First-principles data

self-trapped holes (a peroxide at charge +2) in amorphous In-Ga-Zn oxide (In:Ga:Zn = 1:3:2), on atoms within a few Å of an O site at the top of the valence band, originally bonded to Ga at 1.91 Å, Zn at 1.94 Å, In at 2.02 Å / DD-PBE0 (remark: a learned potential made the glass; not checked against measurements, and a related check on crystals missed; a single hole may be bound too weakly; one site in one model) / (+1/+2) CTL below the CBM 2.49 eV / donor ionization energy (0/+1) 3.17 eV / (+1/+2) CTL above the VBM 1.41 eV / (0/+1) CTL above the VBM 0.73 eV
substitutional N on the O site in amorphous Ga-Zn-O (Ga:Zn = 1:5), on the site of a host O formerly bound to Zn (1.82 Å), Zn (2.05 Å), Zn (2.12 Å) and Zn (2.18 Å) / HISS (remark: a learned potential made the glass; not checked against measurements, and a related check on crystals missed; a single hole may be bound too weakly; one site in one model) / donor ionization energy (0/+1) 2.17 eV / (-1/0) CTL below the CBM 1.20 eV / (0/+1) CTL above the VBM 1.22 eV / acceptor ionization energy (-1/0) 2.19 eV
N_O defect in a-In-Ga-Zn-O with a cation ratio of In:Ga:Zn = 1:1:2, at an O site with original bond lengths of 1.80 and 1.88 Å (Ga–O) and 1.96 Å (Zn–O) / DD-PBE0 (remark: a learned potential made the glass; not checked against measurements, and a related check on crystals missed; one site in one model) / (-1/+1) CTL below the CBM 1.63 eV / (-1/+1) CTL above the VBM 1.92 eV
oxygen vacancy in amorphous In–Zn–O (In:Zn = 1:3), 153-atom supercell, sample 7 / HSE06 (remark: a learned potential made the glass; not checked against measurements; the RPA puts such levels lower in energy) / CTL (+2/0) depth from the CBM, most stable site at each charge -0.36 eV